DFT results

Task: estimate the DFT-r2SCAN result for an additional H atom in a-TiN (in one cell, at the highest saddle of the easiest endless path, with nearby atoms N 1.31, N 1.37, Ti 2.07, Ti 2.13, Ti 2.36, Ti 2.54, Ti 2.58 Å away) (remark: a learned potential made the glass).
Answer: imaginary vibrational frequency of H in the fixed host (lowest of three modes) 1453 cm⁻¹, vibrational frequency of H in the fixed host (middle of three modes) 1224 cm⁻¹ and vibrational frequency of H in the fixed host (highest of three modes) 1274 cm⁻¹

Q: What does DFT-r2SCAN give for an extra H atom in amorphous Pd78Cu6Si16 (in one cell, at the highest saddle of the easiest endless path, with nearby atoms Pd 1.70, Pd 1.74, Pd 1.75 Å away) (remark: a learned potential made the glass)?
A: The imaginary vibrational frequency of H in the fixed host (lowest of three modes) is 269 cm⁻¹, the vibrational frequency of H in the fixed host (middle of three modes) is 1113 cm⁻¹ and the vibrational frequency of H in the fixed host (highest of three modes) is 1486 cm⁻¹.

Q: What does DFT-r2SCAN give for an extra H atom in amorphous Ru50Ta50 (in one cell, at the highest saddle of the easiest endless path, with nearby atoms Ta 1.83, Ta 1.85, Ta 1.88 Å away) (remark: a learned potential made the glass)?
A: The imaginary vibrational frequency of H in the fixed host (lowest of three modes) is 714 cm⁻¹, the vibrational frequency of H in the fixed host (middle of three modes) is 1619 cm⁻¹ and the vibrational frequency of H in the fixed host (highest of three modes) is 1791 cm⁻¹.

Q: What does DFT-r2SCAN give for an extra H atom in amorphous Pd80Si20 (in one cell, at the highest saddle of the easiest endless path, with nearby atoms Pd 1.70, Pd 1.70, Pd 1.70 Å away) (remark: a learned potential made the glass)?
A: The imaginary vibrational frequency of H in the fixed host (lowest of three modes) is 472 cm⁻¹, the vibrational frequency of H in the fixed host (middle of three modes) is 1390 cm⁻¹ and the vibrational frequency of H in the fixed host (highest of three modes) is 1518 cm⁻¹.